Calculated properties

GGA-PBE run on WAsO5 [Pnma] (remark: doubtful: it includes the strain energy of another functional's geometry) finished: formation energy = -1.60 eV/atom
HSE06@PBE run on Al3InP4 [P-43m], +1% biaxial strain in the (001) plane finished: theoretical smallest direct gap = 2.297 eV